First-principles data

NdCu3Fe4O12 in Im-3 by r²SCAN+U and HSE06 => largest ωLO among the polar modes 648 cm-1
Ta3W(PO4)6 in R3 by r²SCAN+U and HSE06 => largest ωLO among the polar modes 1282 cm-1
SrCa2N2 in P-3m1 by r²SCAN => largest ωLO among the polar modes 535 cm-1
CaZnO2 in Pnma by r²SCAN => largest ωLO among the polar modes 632 cm-1
potassium closo-dodecaborate in Fm-3 by r²SCAN => largest ωLO among the polar modes 2581 cm-1
AgFe(CO3)2 in R-3 by r²SCAN+U and HSE06 => largest ωLO among the polar modes 1558 cm-1
ZnTiSb2O6 in P1 by r²SCAN => largest ωLO among the polar modes 793 cm-1
Bi2InO4F in C2/m by r²SCAN => largest ωLO among the polar modes 542 cm-1
Na4SnO3 in Cc by r²SCAN => largest ωLO among the polar modes 610 cm-1
LaBiS3 in P21/m by r²SCAN and r²SCAN+rVV10 => largest ωLO among the polar modes 349 cm-1
MgCdTeSe in R3m by r²SCAN and r²SCAN+rVV10 => largest ωLO among the polar modes 279 cm-1
Sr2Sn3O8 in C2/m by r²SCAN => largest ωLO among the polar modes 643 cm-1
mercury(II) amidochloride in Pmma by r²SCAN and r²SCAN+rVV10 => largest ωLO among the polar modes 3377 cm-1
MnAl2WO8 in Cmmm by r²SCAN+U and HSE06 => largest ωLO among the polar modes 892 cm-1
zircon-type samarium orthoarsenate by r²SCAN => largest ωLO among the polar modes 926 cm-1
AuRhO2 in P63/mmc by r²SCAN => largest ωLO among the polar modes 668 cm-1
Zn2In2O5 in P63/mmc by r²SCAN => largest ωLO among the polar modes 730 cm-1
K2LaCl5 in Pnma by r²SCAN and r²SCAN+rVV10 => largest ωLO among the polar modes 260 cm-1
ordered Ba0.25Sr0.75ZrO3 in Pm by r²SCAN => largest ωLO among the polar modes 791 cm-1
Ca4NF5 in Immm by r²SCAN => largest ωLO among the polar modes 558 cm-1
Cd2OS in Cmc21 by r²SCAN => largest ωLO among the polar modes 512 cm-1
Mg2OS in Pmmn by r²SCAN => largest ωLO among the polar modes 661 cm-1
CaMg2WO6 in R3 by r²SCAN => largest ωLO among the polar modes 804 cm-1
CsMn4Cl9 in I41/a by r²SCAN+U+rVV10 and HSE06 => largest ωLO among the polar modes 290 cm-1